DFT results

When a vanadium atom occupying a Nb lattice site in lanthanum niobate (space group No. 88) is calculated with r²SCAN with HSE06 band edges (remark: further charges may be stable), the zero phonon line (hole capture at charge -1) is 4.29 eV, the classical barrier to nonradiative capture (hole capture at charge -1) is 2.52 eV and the emission peak if radiative (hole capture at charge -1) is 3.25 eV. When a Ga interstitial in ordered Ga0.75Al0.25N (space group No. 8) is calculated with r²SCAN with HSE06 band edges, the zero phonon line (hole capture at charge +1) is 2.37 eV, the relaxation energy (hole capture at charge +1) is 0.71 eV, the mean phonon energy (hole capture at charge +1) is 71 meV, the lower bound on the Huang Rhys factor (hole capture at charge +1) is 9.9, the classical barrier to nonradiative capture (hole capture at charge +1) is 0.98 eV and the emission peak if radiative (hole capture at charge +1) is 1.66 eV. We ran r²SCAN with HSE06 band edges on a Sc interstitial in O8ScSe2V (space group No. 14) (remark: further charges may be stable) and found that its zero phonon line (electron capture at charge +3) is 2.01 eV. We ran r²SCAN with HSE06 band edges on W on La's site in β-La2WO6 (space group P212121) (site 4a at 0.07 0.08 0.92) (remark: further charges may be stable) and found that its zero phonon line (hole capture at charge +1) is 3.54 eV, its relaxation energy (hole capture at charge +1) is 0.86 eV, its mean phonon energy (hole capture at charge +1) is 70 meV, its emission peak if radiative (hole capture at charge +1) is 2.68 eV and its emission width at 300 K (hole capture at charge +1) is 0.62 eV. When a Hf-on-Al antisite defect in Al2Ca2Hf2O9 (space group No. 60) is calculated with r²SCAN with HSE06 band edges, the zero phonon line (hole capture at charge 0) is 5.71 eV. We ran r²SCAN with HSE06 band edges on a B interstitial in γ-lithium metaborate (remark: further charges may be stable) and found that its zero phonon line (hole capture at charge -1) is 5.43 eV, its relaxation energy (hole capture at charge -1) is 1.22 eV and its emission peak if radiative (hole capture at charge -1) is 4.21 eV. We ran r²SCAN with HSE06 band edges on a Ge interstitial in As2BeGe (space group No. 122) and found that its zero phonon line (hole capture at charge +1) is 0.87 eV, its relaxation energy (hole capture at charge +1) is 0.07 eV, its emission peak if radiative (hole capture at charge +1) is 0.80 eV and its emission width at 300 K (hole capture at charge +1) is 0.14 eV. We ran r²SCAN with HSE06 band edges on a vacancy on the H sublattice in K2Zn(H2P2O7)2·2H2O (space group No. 2) (2i Wyckoff site with reduced coordinates (0.45, 0.23, 0.43)) and found that its zero phonon line (electron capture at charge 0) is 5.26 eV, its relaxation energy (electron capture at charge 0) is 1.34 eV, its mean phonon energy (electron capture at charge 0) is 112 meV, its classical barrier to nonradiative capture (electron capture at charge 0) is 2.86 eV, its emission peak if radiative (electron capture at charge 0) is 3.92 eV and its emission width at 300 K (electron capture at charge 0) is 0.93 eV.